Simulation summary

gaseous SeCl3⁻, singlet, anion of: selenium trichloride by ωB97X-D3(BJ) → shortest Se–Cl bond length (central atom to ligand) 2.169 Å, largest Se–Cl separation between centre and ligand 2.419 Å, minimum Cl-Se-Cl angle 92 degrees, largest ∠Cl–Se–Cl 176 degrees